With RPBE on r2SCAN geometries, we obtain for a Nb-for-Zr substitution in ZrSi2 (zirconium disilicide) (Cmcm, orthorhombic) (chemical-potential range limited by precipitation of the pure elements or by vacancies forming spontaneously, without other compounds as competing phases) (remark: not checked against measurements) a Nb impurity formation energy in the Zr-rich limit, referenced to bulk Nb of 0.70 eV and a Nb impurity formation energy in the Si-rich limit, referenced to bulk Nb of -0.96 eV. With RPBE//rev-vdW-DF2, we obtain for TaI5* → TaI4* + I* on the Si-terminated TaSi2(10-12) surface with 3.9 N(CH3)2/nm² preadsorbed (slab area 1.53 × 10⁻¹⁴ cm² per cell) (remark: an adsorbed state may be short-lived; it may split as it lands; the surface itself rearranges) an ETS − EIS, with the adsorbed reactant as initial state of 1.52 eV.